The point defect Fe_i in 4H-SiC (P6_3mc) (4H polytype, charge -1, spin 1/2, about C1 symmetry, nucleus: Si with 4 C at 1.78 to 1.90 Å, 3.8 Å from the atom with the most spin) was studied in hybrid DFT (HSE06), where its Voronoi spin population of the atom equals -0.003 electrons, its s-projected spin magnetization within the atom's PAW sphere equals 0.003 electrons, its site-projected net spin of p character (PAW sphere) equals 0.002 electrons and its d-orbital spin population in the atom's PAW sphere equals -0.001 electrons.

Within transition-state theory on RPBE//r²SCAN+rVV10, the etch step (*Ge)2(*SiCl)GeCl + HCl(g) → (*Ge)(*SiCl)GeCl2 + *GeH (HCl breaking the Ge-Ge back bond) on Si0.5Ge0.5(100)-(2×1):Cl (one Cl per dimer atom) (initial coordination shell of Ge: Cl at 2.16 Å, two Ge at 2.44 and 2.45 Å, Si at 2.47 Å, rupture of the 2.45 Å bond, supercell area 1.22 nm²) (remark: r2SCAN+rVV10 missed its lab check on barriers; a lower path may exist; one random arrangement of the alloy) is found to have a log10 of the forward rate per vacant site (s⁻¹) from the gas at a reactant partial pressure of 1 Torr and 25 °C of -34.0, a log10 of the forward rate per vacant site (s⁻¹) from the gas at a reactant partial pressure of 1 Torr and 250 °C of -18.2 and a log10 of the forward rate per vacant site (s⁻¹) from the gas at a reactant partial pressure of 1 Torr and 600 °C of -9.6.

Within RPBE, the S-doped (11-24)[1-100] symmetric tilt GB in hcp Ru (Γ = 1/0.65 atoms/nm²) (remark: only its sign in r2SCAN was checked against measurements) is found to have a free-surface minus interface segregation energy per solute atom (Rice-Wang, negative = embrittling), with the most stable site on either fracture surface of -2.43 eV.

Within r²SCAN+rVV10, the band of the umbrella of SiH3 bonded to Si (one mode per cell) at the reacting site after the step Si2H6(g) → Si2H5* + H* (at two bonded surface atoms (bare Si and bare Si)) on otherwise H-passivated (110) surface of Si (1.3 nm² supercell) (remark: not checked against measurements; this method's intensities are noisy on Si and Ge, and weak ones by twofold or more; the product may have lower forms) is found to have an IR intensity per cell with the field normal to the surface of 27 km/mol.

Within a collision-limit estimate on r²SCAN-D4//PBE0-D3(BJ), the gas-phase reaction Ta(NEt)(OEt)3 → Ta(NEt)(OEt)2 + OEt (remark: not checked against measurements) is found to have a maximum possible log10 k∞ at 200 °C, k∞ in s⁻¹ of -29.1, a maximum possible log10 k∞ at 300 °C, k∞ in s⁻¹ of -20.4 and a maximum possible log10 k∞ at 400 °C, k∞ in s⁻¹ of -14.2.

solid In(CH2tBu)2(acac) (CH2tBu has SMILES CC(C)(C)[CH2-]) (crystalline molecular solid, P-1 symmetry, primitive-cell Z = 2) was studied in r²SCAN-D4//rev-vdW-DF2 (remark: the same calculation in rev-vdW-DF2 missed its lab check on differences between like compounds), where its vibrationless sublimation energy Δ_subE at 0 K equals 113.0 kJ mol⁻¹, its molar enthalpy of sublimation at T = 298 K equals 108.1 kJ mol⁻¹ and its D4 dispersion contribution to the static sublimation energy equals 70.9 kJ mol⁻¹.

The reaction Ru(tmm)(CO)3 → Ru(tmm)(CO)2* + CO (Ru(tmm)(CO)3 = tricarbonyl(trimethylenemethane)ruthenium) at a full inhibitor layer of butyl(dimethylamino)dimethylsilane (bound by SiMe2(nBu)(NMe2) + H* → SiC6H15* + C2H7N; 0.7 per nm²) on methyl-terminated amorphous SiO2 with residual OH (2.8 Si-CH3 and 1.4 OH per nm²), a model of SiOCH (surface cell area 1.45 nm², p = 10 Pa) was studied in transition-state theory on r²SCAN+rVV10 (remark: not checked against measurements; from a constrained structure, not a true saddle; one patch of a glass that a learned potential made; the slab may have a lower form; with estimated vibrations), where its log10 of net reaction events per site per second at 150 °C, disregarding competing reactions equals -18.7, its log10 of net reaction events per site per second at 250 °C, disregarding competing reactions equals -15.1 and its log10 of net reaction events per site per second at 350 °C, disregarding competing reactions equals -12.7.

a free-standing (101) slab of polar orthorhombic (Pca21) HfO2 with 8 cation layers (polar axis along c, bare slab, optimized in-plane lattice constants, areas and face labels from the as-cut cell and its polarization) was studied in LDA on r²SCAN+rVV10 geometries (remark: not checked against measurements; the film left that phase as it relaxed, and what it became depends on the search), where its surface excess energy per unit area relative to the parent crystal, averaged over both sides equals 1.355 J/m2, its relative energy ΔE referenced to monoclinic P21/c bulk equals 433.4 meV per cation and its vacuum level difference between the polar faces (positive minus negative) equals -0.01 eV.

Within optB88-vdW//rev-vdW-DF2, A15 Mo3Al (Pm-3n) (remark: not checked against measurements) is found to have a ΔG_f(200 °C), harmonic approximation of -0.215 eV atom⁻¹, a ΔG_f(300 °C), harmonic approximation of -0.212 eV atom⁻¹ and a ΔG_f(400 °C), harmonic approximation of -0.208 eV atom⁻¹.

a free-standing (110) slab of polar orthorhombic (Pca21) ZrO2 with 8 cation layers (polar c axis, coverage of 3 H2O per 37 Å² on each face) was studied in one-shot HSE06 on r²SCAN+rVV10 orbitals and geometries (remark: not checked against measurements; sensitive to the arrangement of H; the k-mesh can miss a band edge), where its mean ionization potential (IP) of the top and bottom surfaces equals 6.67 eV, its mean electron affinity of the two faces equals 0.91 eV and its theoretical VBM–CBM gap (counting any surface states) equals 5.75 eV.

TaCl3⁺ formation from gaseous TaFCl3⁺ by neutral loss of F was studied in ωB97M-V//ωB97X-D3(BJ) (remark: not checked against measurements), where its dissociation energy (T = 0 K) equals 6.16 eV.

gaseous Nb(vinyl)Cl4 (name: tetrachloro(vinyl)niobium) was studied in ωB97X-D3(BJ), where its largest angle subtended at Nb by two Cl atoms equals 167 degrees.

the gas-phase ion-pair formation e⁻ + Ta(OEt)4 → Ta(OEt)3⁺ + OEt⁻ + e⁻ was studied in ωB97M-V//ωB97X-D3(BJ) (remark: not checked against measurements), where its thermochemical onset at 0 K equals 7.80 eV.

Within rev-vdW-DF2, the reaction Ta(CH3)3Cl2(g) + 4 [Al(CH3)2Cl]2(g) → Al3Ta(s) + 5 Al(CH3)Cl2(g) + 14 CH3(g) (remark: this method missed its lab check, putting depositions too far uphill) is found to have an electronic reaction energy ΔE_r of 28.60 eV, a free energy change of the reaction at 200 °C, 1 bar of each gas of 17.33 eV, a free energy change of the reaction at 300 °C, 1 bar of each gas of 15.30 eV and a free energy change of the reaction at 400 °C, 1 bar of each gas of 13.29 eV.

heavily fluorine-doped β-Ga2O3 (C2/m) with dopants occupying 5.56% of the oxygen sites (3.2×10²¹ atoms/cm³) (dopants: neutral and periodic, site neighbors: 3 Ga (1 tetrahedral), lattice: undoped r2SCAN, site symmetry: m, SOC: off) was studied in HSE06 on r²SCAN geometries (remark: this method missed its lab check; another form is close in energy, and other methods may prefer it), where its optical bandgap increase with E_F raised rigidly in the undoped host bands to give the same electron count equals 1.958 eV, its electron effective mass from the plasma frequency (undoped host, rigid bands, same n) equals 0.564 m₀ and its ħω_p (unscreened, undoped host in the RBA, equal electron density) equals 2.78 eV.

Within HSE06 on r²SCAN geometries, an O atom (bonded to 1 In, 1 Ga and 1 Zn at 1.77 to 2.11 Å) in low-density non-crystalline InGaZnO4 (mass density 5.24 g/cm³) (quenched structure 7, no defects) (remark: such values missed their lab check; a learned potential made the glass) is found to have a nuclear quadrupole coupling constant C_Q of ¹⁷O of 5.22 MHz.